Computed values

- Ir (iridium) in No. 225, jump of one solute Sb atom into a neighboring Ir vacancy, hop length 2.72 Å, hop vector (0, 0.5, 0.5) in units of the lattice vectors a, b, c: PBEsol (remark: not checked against measurements) migration energy Em 0.78 eV
- Au (gold) in No. 225, jump of one solute Pd atom into a neighboring Au vacancy, hop length 2.92 Å, hop vector (0, 0.5, 0.5) in units of the lattice vectors a, b, c: PBEsol (remark: not checked against measurements) migration energy Em 1.01 eV